formula  symmetry  system  theory  remark  result
the gas-phase silylation SnCl4 + Si2H6 → Sn(SiH3)Cl3 + SiH3Cl  -  -  ωB97X-D3(BJ)  -  Sn-Si bond length in the first product (bond formed by the reaction) 2.53 angstrom; Sn-Si Mayer BO (bond formed, product 1) 0.89; Hirshfeld stockholder charge on the first product's tin atom 0.44 e; interatomic distance R(Si-Cl) of the newly created bond in the second product 2.05 angstrom; Si-Cl Mayer BO (bond formed, product 2) 1.13; Hirshfeld charge of the silicon atom in the second product 0.34 e
gas-phase reaction CoCp(CO)(SMe2) → CoCp(SMe2) + CO  -  -  CCSD(T)//PBE0-D3(BJ)  a ground state's spin is unsure; a large T1 diagnostic  BDE at 298 K 175.6 kJ/mol
nitrogen incorporated in place of oxygen in an amorphous oxide of In, Ga and Zn in the atomic ratio 3:1:1  -  at an O site originally bonded to Zn at 1.91 Å, Zn at 1.94 Å, In at 2.10 Å, Fermi level at the conduction band minimum, against ½N2 and ½O2  HSE06  a learned potential made the glass; not checked against measurements, and a related check on crystals missed; a single hole may be bound too weakly; one site in one model; may include the glass's own relaxation  E_f (q = 0) 4.36 eV
F in the symmetric tilt Σ3(111)/[1-10] GB of fcc Ir  -  most stable site, one solute atom per 0.77 nm²  r2SCAN  -  solute-to-nearest-Ir distance for the F solute 2.40 angstrom; Bader charge of the F solute -0.67 e; Voronoi atomic volume of segregated F 14.3 Å^3
CH₂N(ads) → CH₂(ads) + N(ads) on C54-TiSi₂(131) (Si/Ti termination, a < b < c)  -  -  harmonic transition-state theory on rev-vdW-DF2  this method missed its lab check on barriers  200 °C forward rate constant, log10(k/s⁻¹) -1.2; 300 °C forward rate constant, log10(k/s⁻¹) 1.3; 400 °C forward rate constant, log10(k/s⁻¹) 3.0; base-10 logarithm of the per-site reverse rate constant in s⁻¹ at 300 °C and unit coverages -4.3
the fifth intermediate in the aqueous cleavage of the Si-N bond of Si(NH2)2F-NHSiH3 (a cluster model of silicon nitride) by H2F3⁻  -  3 further explicit waters, etchant at 1 mol/L, associative path; at this point: adduct  B3LYP-D4/C-PCM  -  Si–N distance to the leaving group 1.963 angstrom; length of the new Si-O bond 1.704 angstrom; angle between the newly bound group and the leaving group at the reaction center 92 deg
clean α-Al₂O₃(0001)  -  surface Al atom (bonded to 3 O, and to C of the adsorbate; 0.6 Å above the adsorbate-free surface's top heavy atom) beside reacted ZnMe2 (split into CH3Zn (on O) and CH3 (on Al)), coverage 0.73 per nm²  HSE06 ΔSCF on r2SCAN+rVV10 geometries  its lab check passed, but had no case like this; other products may be lower  Al 2p3/2 binding energy shift relative to the substrate peak -1.35 eV
pristine W(110)  -  reaction [C4H11O3P]* + Mo(CO)6 → [C4H11O3P]Mo(CO)5* + CO at a full inhibitor layer of butylphosphonic acid (bound by BuPO3H2 → PC4H10O3* + ½ H2; 5.4 per nm²), 1.48 nm² cell  rev-vdW-DF2//r2SCAN+rVV10  not checked against measurements; from a constrained structure, not a true saddle  transition-state energy referenced to the reactants at infinite separation 5.23 eV; Ea from the adsorbed state 5.66 eV
B2 Pd5  C2/c  -  RPBE//rev-vdW-DF2  not checked against measurements; counts from a falsely ferromagnetic state of an element  harmonic formation free energy at 200 °C -0.282 eV per atom; harmonic formation free energy at 300 °C -0.286 eV per atom; harmonic formation free energy at 400 °C -0.290 eV per atom
a-SiO₂ with an OH site density of 4.1 sites/nm²  -  tricarbonyl(trimethylenemethane)ruthenium adsorbed on a full inhibitor layer of 2,2,6,6-tetramethyl-3,5-heptanedione (enol) (bound by Hthd + OH* → C11H19O2* + H2O; 1.4 per nm²), less one molecule per cell,, 1.45 nm² cell  r2SCAN+rVV10  one patch of a glass that a learned potential made; the slab has a lower form  nearest-neighbour distance from the molecule's H to surface Si 2.97 angstrom; vertical position of the precursor's Ru atom relative to the topmost non-hydrogen atom of the unperturbed layer, positive above -1.5 angstrom; net Bader charge on the adsorbed molecule 0.00 e
silicon dangling bond back-bonded to three silicon atoms near the interface of SiO₂ with Si(001) (model #3)  -  0.8 Å into the Si from interface 2, total charge +1, reaction: Si-H + H in a bond of the channel → bare Si + H2  HSE06 + transition-state theory with a kT/h prefactor  one path at one site in one model; the H2 is bound to the site; this method missed its lab check  zero-point-corrected log10 of the reverse reaction rate in s⁻¹ at 125 °C 8.7; zero-point-corrected log10 of the reverse reaction rate in s⁻¹ at 400 °C 10.7
InGaZnO₄ (indium gallium zinc oxide)  P2/m  nearest-neighbor Sn_Ga–V_Ga pair, Ga and Zn ordered in rows, charge -1, spin 1/2, about C1 symmetry, nucleus: Zn with 4 O at 1.91 to 1.98 Å, 2.3 Å from the atom with the most spin  HSE06  this charge is never the stable one  eQV_zz/h (⁶⁷Zn) -9.97 MHz; nuclear quadrupole coupling asymmetry η 0.85; spin density integrated over the atom's Voronoi cell 0.016 electrons; s-projected spin magnetization within the atom's PAW sphere -0.006 electrons; p-orbital spin population in the atom's PAW sphere -0.006 electrons; Nd↑ − Nd↓ in the atom's PAW sphere 0.027 electrons
phosphosilicate glass with one P to eight Si (modelled as Si32P4O74)  -  reaction Si-O + NH3 → Si-NH2 + H-O of one molecule with one Si-O bond, at one 1.62 Å bond picked as typical, with the attacked Si bonded to 4 O, and the leaving O to 2 Si at an angle of 131° to the bond  transition-state theory on r2SCAN+rVV10  not checked against measurements; the glass is a bond-switching model; no tunnelling or back reaction  log₁₀(k0/s⁻¹) at 900 °C, with the zero-point term absorbed into the prefactor k0 11.2
aqueous species VOF₅²⁻  -  octahedral, singlet  ωB97M-V/SMD//B3LYP-D4 with no outer waters  -  WBI_min(V–F) 0.32; largest WBI among the V–F bonds 0.59; V–oxo bond order (Wiberg) 2.00
amorphous In-Ga-Zn oxide (In:Ga:Zn = 1:3:2)  -  Ga atom (bonded to 4 O; 3.78 Å from the defect) at an O vacancy holding one H (charge +1; as H on metal; the missing O was bonded to 1 In, 1 Ga and 1 Zn; nearest metals Zn at 1.8 Å, In at 2.2 Å, Ga at 2.7 Å, Zn at 3.3 Å and Zn at 3.7 Å)  LAK on r2SCAN geometries  such values missed their lab check; a learned potential made the glass  gallium-71 quadrupolar coupling C_Q -9.6 MHz
V_O near the a-Al₂O₃/a-InGaZnO₄ interface  -  6.6 Å into the amorphous InGaZnO4 from interface 2, at a site bonded to 2 Ga + 1 In + 1 Zn  HSE06  one site in one model  total spin moment in charge state 0 0.00 μ_B; shortest Zn–In separation across the vacancy, charge state 0 2.75 angstrom
amorphous In-Ga-Zn oxide (In:Ga:Zn = 1:3:6)  -  O atom (bonded to 1 Ga and 2 Zn; 1.81 Å from the defect) at an O vacancy holding two H (charge +2; as one H on metal and a hydroxyl; the missing O was bonded to 1 In, 1 Ga and 2 Zn; nearest metals Ga at 1.9 Å, Zn at 2.0 Å, Zn at 2.2 Å, In at 3.1 Å and Ga at 3.5 Å)  LAK on r2SCAN geometries  such values missed their lab check; a learned potential made the glass  NQCC C_Q for ¹⁷O -4.20 MHz
zinc-blende GaP  F-43m  vacancy on Ga's site, charge -3, no free-carrier scattering, 1e20 defects/cm³, 300 K, relaxation-time approximation  PBEsol (partly with r2SCAN force constants) + T-matrix and Boltzmann transport  the same calculation in r2SCAN missed its lab check on dopants that give free carriers; the defect's scattering is probably a little low; the change in the bonds probably reaches beyond the atoms calculated; from a small supercell, whose images affect the defect strongly; a lower structure may have been missed; this charge state may not be the stable one  upper cutoff frequency for 50% of the cumulative phonon thermal conductivity 1.2 THz; mean free path below which phonons carry 50% of the heat 510 nm
gas-phase dissociative ionization e⁻ + AlEt3 → AlEt2 + C2H5⁺ + 2 e⁻  -  -  r2SCAN-D4//ωB97X-D3(BJ)  not checked against measurements  thermodynamic threshold energy at 0 K 11.25 eV
BBr⁻ + O dissociation channel of electron attachment to an isolated BOBr molecule  -  -  ωB97M-V//ωB97X-D3(BJ)  not checked against measurements  thermodynamic threshold energy at 0 K 8.17 eV
gas-phase ion-pair formation e⁻ + AlCl3(PMe3) → AlCl3⁻ + PMe3⁺ + e⁻  -  -  ωB97M-V//ωB97X-D3(BJ)  not checked against measurements  thermodynamic threshold energy at 0 K 8.08 eV
amorphous HfO₂ slab terminated by 6.7 F per nm²  -  inhibitor layer of aniline (bound by aniline → aniline*), 1.19 nm² cell, 0.8 molecules per nm²  transition-state theory on HSE06-D3(BJ)//r2SCAN+rVV10  r2SCAN+rVV10 missed its lab check on layers' densities and losses; one patch of a glass that a learned potential made; the slab has a lower form  log10 of the first-order rate constant for molecular desorption in s⁻¹ at 150 °C -0.3; log10 of the first-order rate constant for molecular desorption in s⁻¹ at 250 °C 3.1; log10 of the first-order rate constant for molecular desorption in s⁻¹ at 350 °C 5.4; log10 of the first-order rate constant for molecular desorption in s⁻¹ at 450 °C 7.1
TiN(111), with a full layer of NH in the places of the next N  -  reaction N-H* + MoCl5 → N-MoCl4* + HCl, 0.93 nm² cell, gas at 10 Pa  transition-state theory on optB88-vdW//r2SCAN+rVV10  r2SCAN+rVV10 missed its lab check on sticking probabilities; a lower path may exist  log10 of the rate constant of the reverse reaction in s⁻¹ at 250 °C 11.3; log10 γ (γ = reaction probability per collision) at 250 °C -0.2
reaction Mo(PhEt)2(g) + 16 H2O2(g) → Mo(s) + 16 CO2(g) + 26 H2(g)  -  PhEt: ethylbenzene  r2SCAN+rVV10//rev-vdW-DF2  this method missed its lab check, putting depositions too far uphill  reaction energy without zero-point or thermal corrections -39.38 eV; free energy change of the reaction at 200 °C, 1 bar of each gas -58.43 eV; free energy change of the reaction at 300 °C, 1 bar of each gas -61.37 eV; free energy change of the reaction at 400 °C, 1 bar of each gas -64.35 eV
amorphous multicomponent oxide with In, Ga and Zn cations in a mole ratio of 5:1:3  -  Zn atom (bonded to 4 O; 2.69 Å from the defect) at an O vacancy (charge +2; the missing O was bonded to 3 In and 1 Zn; nearest metals In at 2.3 Å, In at 2.7 Å, Zn at 2.7 Å, In at 2.8 Å and In at 3.4 Å)  r2SCAN  such values missed their lab check; a learned potential made the glass; includes a lasting rearrangement of the glass; the sign means little, as η is near 1  electric quadrupole interaction constant C_Q(⁶⁷Zn) -22.9 MHz; asymmetry parameter of the nuclear quadrupole interaction 0.96
Pt  Fm-3m  Ir on Pt's site at the coherent twin boundary on (111)  r2SCAN  not checked against measurements  segregation energy at the site closest to the fault plane (negative = bound) 0.011 eV; E_seg at the most stable site near the fault, negative for binding -0.015 eV
gas-phase reaction WO2(OMe)2 → WO2(OMe) + OMe  -  -  CCSD(T)//PBE0-D3(BJ)  not checked against measurements  BDE at 298 K 446.2 kJ/mol
Si-H bond cleavage in SiH(GeH₃)F-H (a cluster model of SiGe) by F⁻ in aqueous solution  -  3 further explicit waters, etchant at 1 mol/L, associative path  PBE0-D3(BJ)/SMD//B3LYP-D4  this method missed its lab check; no saddle was found, so a constrained structure stands in for it; in ωB97M-V/SMD it lies below a neighboring minimum, so is no barrier from that side  ΔG of TS1 for Si-F bond formation at 25 °C with respect to the separate reactants 32.0 kJ/mol
reaction LuH(g) + e⁻ → Lu⁺(g) + H⁻(g) + e⁻  -  -  PBE0-D3(BJ)//ωB97X-D3(BJ)  not checked against measurements  thermodynamic threshold energy at 0 K 7.92 eV
[Fe(H₂O)₆]³⁺ + CH₄N₂S ⇌ [Fe(CH₄N₂S)(H₂O)₅]³⁺ + H₂O in water  -  ligand, in any protonation state: thiourea  ωB97M-V/SMD//B3LYP-D4 with 12 explicit outer waters  this method missed its lab check; the method's mean absolute error on like measurements is 1.8 log units; a structure keeps a stray imaginary mode  base-10 logarithm of the binding constant K at 25 °C -0.6; ΔG° of reaction at 25 °C 3.3 kJ/mol
CoSi₂ (cobalt disilicide)  -  A-type step on the (111) surface, fluorite structure, unreconstructed, terrace ending in a whole Si-Co-Si layer, one layer high, from the vicinal (335) surface with terraces 11.9 Å wide, second lowest-energy edge termination in PBEsol at midway chemical potentials, whose least coordinated atom is Si with 5 neighbours, stoichiometric  LDA on rescaled PBEsol geometries  such dipoles came out smaller than the few measured ones  step-edge dipole p_step per unit cell along the step (positive if the work function drops) 0.224 D
hydroxylated monoclinic ZrO₂(-111) surface (4.5 bridging OH/nm²)  -  Cl atom (bonded to O and Zr of the surface; accepting an H bond from O) of reacted Cl2 (split into Cl (on Zr) and ClHO (with OH from the slab, on Zr)), coverage 0.75 per nm²  r2SCAN ΔSCF on r2SCAN+rVV10 geometries  not checked against measurements; other products may be lower  initial-state Cl 2p3/2 CLS vs Cl bonded to Cl in Cl₂(g) -0.16 eV